DFT results

Crystal & Symmetry & System & Functional & Result & expt. \\
\hline
LaSb3Se6 & P21/m & - & r2SCAN+rVV10 & shear modulus 13 GPa; modulus of elasticity 34 GPa & - \\
molybdomenite (PbSeO$_3$) & - & - & optB86b-vdW & formation energy from the elements -1.13 eV/atom & formation enthalpy = -532.08 kJ/mol (single crystal, 298 K, solution calorimetry) \\
Rb$_2$Ti$_2$O$_5$ & #12 & - & r2SCAN+U & incompressibility 66 GPa & - \\
La$_3$Pt$_4$Zn$_7$ & #71 & - & DFT (r2SCAN) & formation energy from the elements -0.76 eV/atom & - \\
triclinic ZnMoO$_4$ & - & Co$_\text{Zn}$ & the study of a defect in HSE06 (with r2SCAN's lattice and size correction) & HSE06 donor ionization energy 3.91 eV; HSE06 defect acceptor level above the VBM 5.15 eV; HSE06 ionization energy of the deepest defect level, measured from the nearer band edge 1.38 eV & - \\
Ni$_2$PtSi & #127 & - & DFT (r2SCAN) & V/N 11.9 Å3/atom & - \\
Ga$_7$BN$_8$ & #8 & Mn$_\text{Ga}$ & r2SCAN, against HSE06's band edges & donor transition level below the conduction band minimum 2.23 eV; energy of the defect's acceptor level (E$_{VBM}$ = 0) 2.07 eV; distance of the deepest charge transition level from the closer band edge 1.32 eV & - \\
La23AuAl72 & P-6m2 & - & DFT (r2SCAN) & formation energy from the elements -0.43 eV/atom & - \\